1. β-Si$_3$N$_4$ (0001) with 6.0 NH$_2$ and 6.0 NH per square nanometre, in which 4.0 NH$_2$ per square nanometre have been exchanged for F, one impact of a neutral 50 eV Ar atom, normal incidence, impact line 1.43 Å from a F atom 0.2 Å below the top and 1.64 Å from a H atom 0.8 Å below the top, slab at 0 K, at peak force on the projectile: r2SCAN+rVV10 on r2SCAN geometries (remark: not checked against measurements; one trajectory, not a mean) potential energy referenced to the undisturbed surface and a distant projectile 20.41 eV